At the r2SCAN meta-GGA level, CoSn4 (Fdd2, No. 43) shows an Im ε_inter at ħω = 3 eV of 19 and an Im ε_inter at ħω = 5 eV of 5.2.